1. CePtSi2 (Cmcm): r²SCAN unscreened free-carrier plasma energy ħω_p 2.71 eV, lowest principal unscreened plasma frequency 1.86 eV, lowest bulk plasmon energy 16.36 eV, opaque-surface solar absorptance α_sol 45 %, T_vis of a 10 nm film 27 %, width of the photon-energy range with hyperbolic dispersion 0.00 eV
2. Ag5 Pt5 Sr2 (Pmmm): r²SCAN unscreened free-carrier plasma energy ħω_p 4.30 eV, lowest principal unscreened plasma frequency 3.90 eV, localised surface plasmon Q factor (−ε_1/ε_2) for 633 nm light 0.15, opaque-surface solar absorptance α_sol 42 %, T_vis of a 10 nm film 24 %, width of the photon-energy range with hyperbolic dispersion 0.00 eV
3. Ni4 Sn1 Zn3 (I4/mmm): r²SCAN unscreened free-carrier plasma energy ħω_p 5.90 eV, lowest principal unscreened plasma frequency 5.41 eV, lowest bulk plasmon energy 14.26 eV, localised surface plasmon Q factor (−ε_1/ε_2) for 633 nm light 0.52, opaque-surface solar absorptance α_sol 40 %, T_vis of a 10 nm film 42 %
4. As1 P1 Sb2 (Pm): r2SCAN+rVV10 unscreened free-carrier plasma energy ħω_p 2.13 eV, lowest bulk plasmon energy 17.31 eV, opaque-surface solar absorptance α_sol 36 %, T_vis of a 10 nm film 12 %, width of the photon-energy range with hyperbolic dispersion 0.00 eV, avg. Im ε_inter for λ from 800 to 2500 nm 49